With r2SCAN molecular dynamics, we obtain for the recoil ejection of Cl from the surface of Cl-modified Mo(110) (7.2 Cl nm⁻² added to the bare surface) (single trajectory, topmost Cl bonded to 3 Mo atoms of the slab and given 4.51 eV of kinetic energy along the outward normal, 0.84 nm² supercell, T = 0 K) (remark: the fragment may still share charge with the slab where its flight was stopped) a potential energy gain after 10.47 fs of 0.61 eV, a potential energy gain after 22.95 fs of 1.59 eV, a potential energy gain after 37.62 fs of 2.36 eV, a potential energy gain after 51.96 fs of 2.82 eV, a potential energy gain after 71.99 fs of 3.20 eV and a potential energy gain after 94.9 fs of 3.45 eV.
Calculations on the recoil ejection of InCl from the surface of reconstructed OH-terminated amorphous InGaZnO4 surface with 0.9 HCl/nm² added (single trajectory, recoil energy 10.08 eV, whole InCl group kicked along the outward surface normal, 5 In–O bonds to the surface, group's In atom 1.94 Å below the topmost atom, 1.16 nm² cell, 0 K) with r2SCAN molecular dynamics (remark: may be off, as the trajectory didn't conserve energy well; a learned potential made the glass) yield a potential energy gain after 176.8 fs of 6.83 eV, a potential energy gain after 233.8 fs of 6.99 eV, a potential energy gain after 285.92 fs of 6.66 eV and a potential energy gain after 342.76 fs of 7.55 eV.
Calculations on the recoil ejection of GeCl from the surface of H-terminated Si0.5Ge0.5(100)-(2×1), one H per dimer atom, with Cl replacing H at 6.5 nm⁻² (single trajectory, recoil energy 7.902 eV, whole GeCl group kicked along the outward surface normal, 3 Ge–Si bonds to the surface, group's Ge atom 2.09 Å below the topmost atom, 1.22 nm² cell, 0 K) with r2SCAN molecular dynamics yield a potential energy gain after 14.89 fs of 0.88 eV, a potential energy gain after 30.22 fs of 2.45 eV, a potential energy gain after 47.61 fs of 3.91 eV, a potential energy gain after 72.01 fs of 4.68 eV, a potential energy gain after 95.86 fs of 5.02 eV and a potential energy gain after 127.66 fs of 5.51 eV.
With r2SCAN molecular dynamics, we obtain for the recoil ejection of SiF3 from the surface of HF-modified H-Si(110) (originally one H on each top Si, 3.2 HF/nm² added) (1.25 nm² cell, 0 K, one simulation of a 5.712 eV kick along the outward normal to the whole SiF3 unit, which is anchored by 1 Si-Si bond and whose Si sits 0.97 Å below the top atom) a potential energy gain after 14.8 fs of 0.64 eV, a potential energy gain after 31.3 fs of 1.50 eV, a potential energy gain after 49.3 fs of 2.33 eV, a potential energy gain after 70.3 fs of 3.14 eV, a potential energy gain after 97.3 fs of 4.09 eV and a potential energy gain after 133.3 fs of 4.42 eV.
With r2SCAN molecular dynamics, we obtain for the recoil ejection of AlH from the surface of H-modified Al(111) (3.6 H nm⁻² added to the bare surface) (individual trajectory after a 3.645 eV surface-normal kick toward the vacuum on AlH as a whole, linked to the slab by 6 Al–Al bonds, its Al located 1.61 Å below the uppermost atom, 0.83 nm² cell at 0 K) a potential energy gain after 114.55 fs of 3.08 eV.
With r2SCAN molecular dynamics, we obtain for one impact of a neutral 25 eV H atom on adsorbate-free amorphous Al2O3 (along the surface normal, targeted 0.1 Å off the highest Al atom, path 0.10 Å from Al (0.5 Å below the top) and 1.69 Å from O (at the top), 0 K slab, depth zero at the host's highest atom, positive downward) (remark: one trajectory, not a mean; a learned potential made the glass) a potential energy gain after 0.1 fs of -0.05 eV, a potential energy gain after 1 fs of -0.13 eV, a potential energy gain after 1.9 fs of -0.24 eV, a potential energy gain after 2.9 fs of 1.60 eV, a potential energy gain after 4.1 fs of 23.83 eV and a potential energy gain after 4.5 fs of 19.29 eV.
With r2SCAN molecular dynamics, we obtain for the recoil ejection of HfF from the surface of initially bare amorphous HfO2, then modified (O replaced by 2 F: 10.0 per nm²) (kick along the outward normal to the group HfF as a whole with ligands that it shared with its neighbours, which has 5 Hf-O, 2 Hf-F and 1 F-Hf bonds to the surface and whose Hf lies 3.97 Å below the highest atom, 1.19 nm² cell at 0 K, one trajectory after a recoil of 21.07 eV) (remark: may be off, as the trajectory didn't conserve energy well; a learned potential made the glass) a potential energy gain after 109.79 fs of 10.32 eV, a potential energy gain after 130.51 fs of 11.27 eV, a potential energy gain after 154.87 fs of 12.70 eV, a potential energy gain after 191.81 fs of 13.65 eV, a potential energy gain after 239.66 fs of 13.96 eV and a potential energy gain after 298.92 fs of 15.35 eV.
With r2SCAN molecular dynamics, we obtain for one impact of a neutral 50 eV Ar atom on non-crystalline SiO2 with Si-CH3 groups at 4.1 per nm² (0° incidence, line of flight 0.98 Å from a H atom sitting 1.2 Å above the top and 1.54 Å from another H atom sitting 1.4 Å above the top, T_slab = 0 K, depths below the topmost host atom (negative above)) (remark: the total energy wasn't well conserved; one trajectory, not a mean; a learned potential made the glass) a potential energy gain after 0.8 fs of 0.00 eV, a potential energy gain after 5 fs of 0.24 eV, a potential energy gain after 9.2 fs of 1.70 eV, a potential energy gain after 13.6 fs of 5.31 eV, a potential energy gain after 18 fs of 9.20 eV and a potential energy gain after 22.8 fs of 12.36 eV.